Calculated properties

When RuCp2 adsorbed on Pt(111), with a quarter layer of O in fcc hollows (2×2) (not dissociated, surface concentration 0.94E14 cm-2) is calculated with vdW-DF2 (remark: partly dissociated, with a bond stretched by over 18%; a bond of the surface opens), the min. d(C–Pt), adsorbate C to surface Pt is 2.14 angstrom.